First-principles data

Crystal  Symmetry  Functional  Result
(001) Cr₂TiB₄ surface  No. 71  DFT-r2SCAN  specific surface energy 2.6 J/m^2
Ag₂Cs₃H₄Br₄F₅  No. 111  r2SCAN+rVV10  magnetic moment per atom 0.0 μ_B/atom
Ta₃Lu₂Ba₆TlO₁₈  No. 87  DFT-HSE06  calculated band gap including spin-orbit coupling 4.16 eV
Ba₂SiTe₂S₂  No. 11  r2SCAN+rVV10  volume 31 A^3/atom